{"compound": "B1 Pd2 Pt4 Y2", "space_group": "I4/mmm", "method": "r2SCAN", "crystallographic density D_x [g/cm³]": 13.4}